Simulation summary

* H-covered Si(001)-2×1 with unrebonded SB steps, reaction Si2H6(g) + H* → Si2H5* + H2(g) (exchange with a surface group; the molecule's Si atom gives one of its own H atoms to the leaving group, and takes the surface's) at a surface Si atom at a step's edge, slab model with a 4.73 nm² lateral cell: transition-state theory on rev-vdW-DF2//r2SCAN+rVV10 (remark: not checked against measurements) log10 of the gas-surface reaction rate in s⁻¹ per free site at a reactant gas pressure of 1 Torr and 400 °C -8.9, log10 of the gas-surface reaction rate in s⁻¹ per free site at a reactant gas pressure of 1 Torr and 600 °C -5.9, log10 of the gas-surface reaction rate in s⁻¹ per free site at a reactant gas pressure of 1 Torr and 800 °C -3.9, log10 of the gas-surface reaction rate in s⁻¹ per free site at a reactant gas pressure of 1 Torr and 1000 °C -2.6, log10(k/s⁻¹) from the adsorbed state at 400 °C -0.9, log10(k/s⁻¹) from the adsorbed state at 600 °C 2.5
* (101) surface of α-cristobalite SiO2 with 4.9 fluorine atoms per square nanometer, etch step (*O)3SiF + CH3F(g) → (*O)2SiF2 + *OCH3 (CH3F breaking the Si-O back bond), simulation box with 1.63 nm² in-plane area: transition-state theory on HSE06-D3(BJ)//r2SCAN+rVV10 (remark: r2SCAN+rVV10 missed its lab check on barriers) log₁₀[r(1 Torr, 25 °C)/s⁻¹] for reaction from the gas phase (r per free site) -43.1, log₁₀[r(1 Torr, 250 °C)/s⁻¹] for reaction from the gas phase (r per free site) -23.4, log₁₀[r(1 Torr, 600 °C)/s⁻¹] for reaction from the gas phase (r per free site) -12.7, log10(k/s⁻¹) for barrier crossing from the adsorbed state at 25 °C -36.7, log10(k/s⁻¹) for barrier crossing from the adsorbed state at 250 °C -15.9
* clean Si(001)-2×1 with one Sn atom at the nearest top-layer site of the same type, not bonded to the site, reaction AsH3(g) → AsH2* + H* (dissociative adsorption) at the two atoms of one dimer (bare Si and bare Si), slab model with a 2.36 nm² lateral cell: transition-state theory on RPBE//r2SCAN+rVV10 (remark: r2SCAN+rVV10 missed its lab check on barriers) log10 of the gas-surface reaction rate in s⁻¹ per free site at a reactant gas pressure of 1 Torr and 400 °C 0.7, log10 of the gas-surface reaction rate in s⁻¹ per free site at a reactant gas pressure of 1 Torr and 600 °C 1.1, log10 of the gas-surface reaction rate in s⁻¹ per free site at a reactant gas pressure of 1 Torr and 800 °C 1.4, log10 of the gas-surface reaction rate in s⁻¹ per free site at a reactant gas pressure of 1 Torr and 1000 °C 1.7
* clean Si(001)-2×1 with one C atom at the nearest top-layer site of the same type, not bonded to the site, reaction GeH4(g) → GeH3* + H* (dissociative adsorption) at the two atoms of one dimer (bare Si and bare Si), slab model with a 2.36 nm² lateral cell: transition-state theory on rev-vdW-DF2//r2SCAN+rVV10 (remark: r2SCAN+rVV10 missed its lab check on barriers) log10 of the gas-surface reaction rate in s⁻¹ per free site at a reactant gas pressure of 1 Torr and 400 °C 3.1, log10 of the gas-surface reaction rate in s⁻¹ per free site at a reactant gas pressure of 1 Torr and 600 °C 3.1, log10 of the gas-surface reaction rate in s⁻¹ per free site at a reactant gas pressure of 1 Torr and 800 °C 3.1, log10 of the gas-surface reaction rate in s⁻¹ per free site at a reactant gas pressure of 1 Torr and 1000 °C 3.2, log10(k/s⁻¹) from the adsorbed state at 400 °C 10.0, log10(k/s⁻¹) from the adsorbed state at 600 °C 10.5
* β-Si3N4(0001) with surface group densities of 6.0 nm⁻² for NH2 and 6.0 nm⁻² for NH, etch step (*N)2(*NH)Si(OCH3) + HF(g) → (*N)2(*NH)SiF + CH3OH(g) (HF replacing OCH3), simulation box with 1.50 nm² in-plane area: transition-state theory on RPBE//r2SCAN+rVV10 (remark: r2SCAN+rVV10 missed its lab check on barriers) log₁₀[r(1 Torr, 25 °C)/s⁻¹] for reaction from the gas phase (r per free site) -24.2, log₁₀[r(1 Torr, 250 °C)/s⁻¹] for reaction from the gas phase (r per free site) -12.8, log₁₀[r(1 Torr, 600 °C)/s⁻¹] for reaction from the gas phase (r per free site) -6.7, log10(k/s⁻¹) for barrier crossing from the adsorbed state at 25 °C -19.0, log10(k/s⁻¹) for barrier crossing from the adsorbed state at 250 °C -5.5, log10(k/s⁻¹) for barrier crossing from the adsorbed state at 600 °C 1.7
* otherwise hydrogen-terminated Ge(110) surface, reaction GeCl4(g) → GeCl3* + Cl* (dissociative adsorption) at two bonded surface atoms (bare Ge and bare Ge), slab model with a 1.36 nm² lateral cell: transition-state theory on HSE06-D3(BJ)//r2SCAN+rVV10 with a ωB97M-V cluster correction (remark: r2SCAN+rVV10 missed its lab check on barriers) log10 of the gas-surface reaction rate in s⁻¹ per free site at a reactant gas pressure of 1 Torr and 300 °C 2.1, log10 of the gas-surface reaction rate in s⁻¹ per free site at a reactant gas pressure of 1 Torr and 400 °C 2.0, log10 of the gas-surface reaction rate in s⁻¹ per free site at a reactant gas pressure of 1 Torr and 500 °C 2.0, log10(k/s⁻¹) from the adsorbed state at 300 °C 9.1, log10(k/s⁻¹) from the adsorbed state at 400 °C 9.5, log10(k/s⁻¹) from the adsorbed state at 500 °C 9.9
* H-covered GaN(000-1), reaction SiH4(g) + H* → SiH3* + H2(g) (exchange with a surface group; the molecule's H atom bonds to the surface group's H atom, and the rest of the molecule stays on the surface) at a surface N atom, H on three top atoms in four, 1.05 nm² cell: transition-state theory on r2SCAN+rVV10 (remark: not checked against measurements) log10 of the gas-surface reaction rate in s⁻¹ per free site at a reactant gas pressure of 1 Torr and 700 °C 1.1, log10 of the gas-surface reaction rate in s⁻¹ per free site at a reactant gas pressure of 1 Torr and 900 °C 1.4, log10 of the gas-surface reaction rate in s⁻¹ per free site at a reactant gas pressure of 1 Torr and 1100 °C 1.7, log10(k/s⁻¹) from the adsorbed state at 700 °C 9.3, log10(k/s⁻¹) from the adsorbed state at 900 °C 9.9, log10(k/s⁻¹) from the adsorbed state at 1100 °C 10.3
* clean Si-terminated Ge(001)-(2×1), reaction AsH3(g) → AsH2* + H* (dissociative adsorption) at the two atoms of one dimer (bare Si and bare Si), slab model with a 2.56 nm² lateral cell: transition-state theory on RPBE//r2SCAN+rVV10 (remark: r2SCAN+rVV10 missed its lab check on barriers) log10 of the gas-surface reaction rate in s⁻¹ per free site at a reactant gas pressure of 1 Torr and 300 °C 1.0, log10 of the gas-surface reaction rate in s⁻¹ per free site at a reactant gas pressure of 1 Torr and 400 °C 1.2, log10 of the gas-surface reaction rate in s⁻¹ per free site at a reactant gas pressure of 1 Torr and 500 °C 1.4, log10(k/s⁻¹) from the adsorbed state at 300 °C 8.9, log10(k/s⁻¹) from the adsorbed state at 400 °C 9.5, log10(k/s⁻¹) from the adsorbed state at 500 °C 9.9
* AlN(10-10) surface with every top-layer Al capped by one OH and every top-layer N capped by one H, reaction O-H* + MoO2Cl2 → O-MoO2Cl* + HCl (first ligand exchange), slab model with a 0.93 nm² lateral cell: transition-state theory on RPBE//r2SCAN+rVV10 (remark: r2SCAN+rVV10 missed its lab check on barriers; the products lie above the transition state) log10 of the gas-surface reaction rate in s⁻¹ per free site at a reactant gas pressure of 1 Torr and 300 °C -6.5, log10 of the gas-surface reaction rate in s⁻¹ per free site at a reactant gas pressure of 1 Torr and 400 °C -5.5
* H-passivated GaP(001) with a 2×2 reconstruction, reaction GaCH3(g) + H* → GaH(CH3)* (insertion in a surface bond) at a surface P atom, one hydrogen bonded to each dimer, in-plane cell area 1.18 nm²: transition-state theory on RPBE//r2SCAN+rVV10 (remark: not checked against measurements) log10 of the gas-surface reaction rate in s⁻¹ per free site at a reactant gas pressure of 1 Torr and 400 °C -0.5, log10 of the gas-surface reaction rate in s⁻¹ per free site at a reactant gas pressure of 1 Torr and 550 °C 0.1, log10 of the gas-surface reaction rate in s⁻¹ per free site at a reactant gas pressure of 1 Torr and 700 °C 0.5